Simulation summary

formula; symmetry; case; functional; remark; magnetic moment [μB/atom]
GaFe5; Cmmm, no. 65; (100) slab, film 3.9 angstroms in thickness; HSE06 hybrid DFT; -; 2.5
Cr2Tl4F2ICl5; C2/m, no. 12; -; DFT (PBEsol); -; 0.6
CoSi; Pnma, no. 62; (100) slab, film 10.6 angstroms in thickness; r²SCAN+rVV10; -; 0.5
Cu2NiCo; R-3m, no. 166; -; DFT (PBEsol); -; 0.5
VZrSe4; P2_1, no. 4; -; optB88-vdW; -; 0.2
FeCo5Al4; -; (110) film, about 8 Å thick, with Zn for the outermost Al; vdW-DF2; -; 0.5
Cu7Pt3Co2; Cmmm, no. 65; -; r²SCAN+rVV10; -; 0.4
PdMnO4; C2/m, no. 12; atomically thin sheet, N = 2 layers; HISS; not the ground state; 0.5
Sc3Mn2PdGe3; Amm2; (010) surface, 5.6 Å film; PBEsol+SOC; not the ground state; 0.8
EuH2; Pnma, no. 62; -; PBEsol+U+SOC; -; 2.3
Fe2YO6; P-31m, no. 162; -; r2SCAN meta-GGA; -; 0.6
Al3Fe2Mn; -; (101)-oriented film, ~8 Å slab cut parallel to the {310} planes of the cubic parent structure; DFT (PBEsol); doubtful; 0.7